{"compound": "a 6-atom Mg cluster on monolayer h-BN", "system": "lowest form found, unreacted with the surface", "method": "rev-vdW-DF2", "remark": "the same calculation in r2SCAN+rVV10 missed its lab check; a larger cell may hold a lower, longer shape", "energy gain per atom on clustering of isolated adatoms (positive if clustering is favorable) [eV]": 0.24, "E_(N−1) + E1 − EN (adsorbed clusters and isolated adatom) [eV]": 0.31, "formation energy per metal atom (reference: bulk metal) [eV]": 0.99, "average binding energy per atom of the supported cluster, free-atom reference (positive = bound) [eV]": 0.39, "binding energy relative to separate adsorbed clusters of 4 and 2 atoms (positive if bound) [eV]": 0.49, "binding energy relative to separate adsorbed clusters of 3 and 3 atoms (positive if bound) [eV]": 0.78}